Within r2SCAN+U, CaMoO3 [C2/c, #15] is found to have a largest sphere-integrated spin magnetic moment of 1.56 μ_B and an altermagnetic stabilisation energy, min E_other − min EAM of -24 meV per magnetic atom.